First-principles data

[HSE06] ordered Hf0.875Zr0.125N (P-1, #2): average DOS within approximately ±0.4 eV of the Fermi level = 0.272 states/eV per atom
[HSE06] GaInMg6Zn (P-62c, #190): average DOS within approximately ±0.4 eV of the Fermi level = 0.340 states/eV per atom, ΔE_mix vs. P-62m Mg6ZnGa2 and P-62m Mg6ZnIn2 = 4.000 meV per atom
[HSE06] α-MoB2 (P6/mmm), Lu substituting for Mo, 12.5% Lu: average DOS within approximately ±0.4 eV of the Fermi level = 0.342 states/eV per atom
[HSE06] AlC4TaTi6 (P-6m2, #187), neutral V(C) defect (site 2 of 2), cell size N_atoms = 48: average DOS within approximately ±0.4 eV of the Fermi level = 0.384 states/eV per atom
[PBEsol] Ag3Al4Sr2Zn (C222, #21), Cd(Ag) defect (4-fold site), substituted fraction x = 1/9: average DOS within approximately ±0.4 eV of the Fermi level = 0.461 states/eV per atom
[HISS] AgSb3Sn2 (Cc, #9), neutral V(Sn) defect (site 1 of 2), cell size N_atoms = 36 (remark: doubtful: a label or description may not fit the structure that was computed): average DOS within approximately ±0.4 eV of the Fermi level = 0.096 states/eV per atom
[r²SCAN] Mo3S6Se2Sn (P3m1, #156): average DOS within approximately ±0.4 eV of the Fermi level = 0.057 states/eV per atom
[r²SCAN] FeHf2Ir (Fm-3m, #225), Zr(Hf) defect, substituted fraction x = 1/16: average DOS within approximately ±0.4 eV of the Fermi level = 0.430 states/eV per atom, spin polarization P close to the Fermi level = 42.73 %, total spin moment ms of the cell = 7.941 Bohr magnetons, largest local magnetic moment (spin contribution) = 1.752 Bohr magnetons